{"formula": "EuPtGe", "sg": "P213", "xc": "r²SCAN", "electric field gradient Vzz at Pt [×10²¹ V/m²]": 29.0, "Pt quadrupolar asymmetry parameter ηQ": 0.00}
{"formula": "Nb₂P₄O₁₅", "sg": "P2₁, no. 4", "case": "tungsten atom occupying a niobium lattice site (W_Nb), site 2a at 0.22 0.98 0.9", "xc": "r2SCAN with HSE06 band edges", "remark": "further charges may be stable", "emission bandwidth at room temperature for hole capture by a center of charge 0 [eV]": 0.79}
{"formula": "MnCoAlB2", "sg": "Amm2", "xc": "r2SCAN+SOC", "orbital moment μL of Mn for b-axis magnetisation [μB]": 0.001, "orbital moment μL of Co for b-axis magnetisation [μB]": 0.024, "m_orb(Mn) for M ∥ c [μB]": 0.004, "m_orb(Co) for M ∥ c [μB]": 0.016}
{"formula": "Rb2Sc2UTe6", "sg": "C2/m", "xc": "r2SCAN+rVV10 shifted to the HSE06 gap", "refractive index at 589 nm normal to the ab plane": 2.47, "refractive index at 589 nm in a direction 30° from the a axis": 2.85, "589 nm refractive index along an indicatrix axis inclined at 30° to b": 3.01}
{"formula": "tetragonal MgSiAs₂(001)/tetragonal AlInP₂(001) [zincblende (100)] heterojunction, lattice match 3", "xc": "HSE", "remark": "not checked against measurements", "conduction band step from AlInP₂ to MgSiAs₂ [eV]": -0.06}
{"formula": "Ag₅YBa₂S₆", "sg": "C2/m, no. 12", "xc": "GW (G0W0 from r2SCAN)", "calculated electronic band gap [eV]": 2.68}
{"formula": "AlMnVC", "sg": "P3̄m1, no. 164", "xc": "r2SCAN+SOC", "m_orb(Mn) for M ∥ c [μB]": 0.018, "Mn orbital moment for magnetization along the a axis [μB]": 0.020}
{"formula": "La₂Si₂O₇ glass", "case": "interstitial copper atom (Cuᵢ), mean over sites, Fermi level at the valence band's top, against fcc Cu", "xc": "r²SCAN", "remark": "the same calculation in HSE06 failed its lab check; a learned potential made the glass", "E_f (q = +3) [eV]": -2.47, "E_f (q = +2) [eV]": -2.35, "E_f (q = +1) [eV]": -1.20, "E_f (q = 0) [eV]": 2.87, "E_f (q = -1) [eV]": 6.06}